Calculated properties

At the transition-state theory on rev-vdW-DF2//r2SCAN+rVV10 level, the etch step (*Si)2SiF2 + HF(g) + H2O(g) → (*Si)SiF3 + *SiH + H2O(g) (HF breaking the Si-Si back bond, with H2O as the proton's relay; once the site has reacted with 1 HF) on Si(100)(2×1)-H, one H atop each dimer atom (1.18 nm² supercell) (remark: r2SCAN+rVV10 missed its lab check on barriers) shows a log10 of the surface reaction rate constant in s⁻¹ at 25 °C, from the adsorbed state of -8.6, a log10 of the surface reaction rate constant in s⁻¹ at 250 °C, from the adsorbed state of -0.3 and a log10 of the surface reaction rate constant in s⁻¹ at 600 °C, from the adsorbed state of 4.2.

According to transition-state theory on RPBE//r2SCAN+rVV10, the reaction O-H* + O-Hf(NEt2)3* → (O)2Hf(NEt2)2* + HNEt2 (later ligand exchange; following O-H* + Hf(NEt2)4 → O-Hf(NEt2)3* + HNEt2; the grafted Hf is bonded to one O of the surface) on OH-terminated amorphous SiO$_2$ (4.1 OH/nm²) (1.45 nm² supercell) (remark: r2SCAN+rVV10 missed its lab check on barriers; may be largely strain; one patch of a glass that a learned potential made) has a log10(k/s⁻¹) at 100 °C of 4.6, a log10(k/s⁻¹) at 200 °C of 6.3, a log10(k/s⁻¹) at 300 °C of 7.3 and a log10(k/s⁻¹) at 400 °C of 8.1.

According to transition-state theory on r2SCAN+rVV10, the reaction SiH2Cl* → SiHCl* + H* (decomposition of an adsorbed fragment; the group's H moves to a surface Si atom that is two bonds from its site, and its Si atom bonds to a surface Ge atom that is two bonds from its site) at the two atoms of one dimer (Si-SiH2Cl and Si-Cl) on otherwise adsorbate-free Si$_{0.5}$Ge$_{0.5}$(001) 2×1 surface, epitaxially strained to Si (−2.0%) (2.36 nm² supercell) (remark: this method missed its lab check on barriers; a state with two lone dangling bonds may have a lower, spin-polarized form; one random arrangement of the alloy; the saddle may be that of another motion) has a log10(k/s⁻¹) at 400 °C of 7.0, a log10(k/s⁻¹) at 600 °C of 8.2, a log10(k/s⁻¹) at 800 °C of 9.0 and a log10(k/s⁻¹) at 1000 °C of 9.6.